{"compound": "Be17Hf2", "space_group": "R-3m", "system": "r2SCAN lattice parameters and atomic positions", "method": "HSE06 + Boltzmann transport with a constant mean free path", "remark": "not checked against measurements", "transverse orbital magnetoresistance Δρ/ρ (averaged over three axes, with field times mean free path at 100 T nm) [%]": 3.1, "transverse orbital magnetoresistance Δρ/ρ (averaged over three axes, with field times mean free path at 1000 T nm) [%]": 63, "longitudinal orbital magnetoresistance Δρ/ρ (averaged over three axes, with field times mean free path at 100 T nm) [%]": 1.7, "longitudinal orbital magnetoresistance Δρ/ρ (averaged over three axes, with field times mean free path at 1000 T nm) [%]": 29}
{"compound": "amorphous Ga-Zn-O with Ga:Zn = 1:1", "system": "Ga atom (bonded to 4 O at 1.76 to 1.96 Å), non-defective cell, melt-quench realization 2", "method": "HSE06 on r2SCAN geometries", "remark": "such values missed their lab check; a learned potential made the glass", "quadrupole coupling C_Q of ⁷¹Ga [MHz]": 28.0}
{"compound": "the reaction CH3C(CH)CH3* → CH3C(C)CH3* + H* on Al/Co-terminated CoAl(110)", "method": "rev-vdW-DF2", "remark": "not checked against measurements", "reaction energy (each species adsorbed separately) [eV]": -0.65}
{"compound": "alpha-Al2O3", "space_group": "R-3c", "system": "interstitial H", "method": "DFT-HSE06", "distance from the H atom to its nearest neighbour, O (charge +1) [Å]": 1.00, "distance from the H atom to its nearest neighbour, Al (charge -1) [Å]": 1.66}
{"compound": "aqueous half-reaction [Mn(OH)4(H2O)2]⁻ + H⁺ + e⁻ ⇌ [Mn(OH)3(H2O)]⁻ + 2 H2O", "method": "PBE0-D3(BJ)/SMD//B3LYP-D4 with no outer waters", "remark": "the same calculation in ωB97M-V/SMD missed its lab check; the method's mean absolute error on like measurements is 0.38 V; a structure keeps a stray imaginary mode", "standard reduction potential vs SHE [V]": 0.46}
{"compound": "amorphous InGaZnO4", "system": "O atom (bonded to 2 In, 1 Ga and 1 Zn; 3.58 Å from the defect) at an O vacancy (charge 0; the missing O was bonded to 1 In, 1 Ga and 1 Zn; nearest metals In at 1.8 Å, Zn at 1.9 Å, Ga at 2.3 Å, In at 2.9 Å and In at 3.5 Å)", "method": "HSE06 on r2SCAN geometries", "remark": "such values missed their lab check; a learned potential made the glass", "quadrupole coupling C_Q of ¹⁷O [MHz]": -2.32}
{"compound": "reaction MoCp2Cl* + Al(CH3)3Cl* → Mo(CH3)Cp2Cl* + Al(CH3)2Cl* on Mo(110)", "method": "harmonic transition-state theory on rev-vdW-DF2", "remark": "this method missed its lab check on barriers; a pose with a barely broken bond is lower; close to its periodic image, so may depend on the cell's size; the barrier may be far too high, as the path may not begin at the reactant's lowest pose; only an estimate, as no saddle converged", "log10 of the forward rate constant in s⁻¹ (200 °C, per site at unit coverages)": -11.6, "log10 of the forward rate constant in s⁻¹ (300 °C, per site at unit coverages)": -7.6, "log10 of the forward rate constant in s⁻¹ (400 °C, per site at unit coverages)": -4.8}
{"compound": "amorphous oxide with a metal composition of In:Ga:Zn = 5:1:6", "system": "Zn atom (bonded to 4 O; 3.13 Å from the defect) at interstitial H (charge -1; as H on metal; nearest metals Zn at 1.7 Å, In at 2.0 Å, In at 2.6 Å, Zn at 3.0 Å and Ga at 3.1 Å)", "method": "DFT-r2SCAN", "remark": "not checked against measurements; a learned potential made the glass; usually not the lowest form at this charge; without the cell's charged background, about 0.2 eV higher per unit of positive charge; with the core hole its sign may differ", "initial-state Zn 1s binding-energy shift (relative to its element's mean in the defect-free film) [eV]": 0.19, "initial-state Zn 1s binding-energy shift (relative to the same atom without the defect) [eV]": 0.33}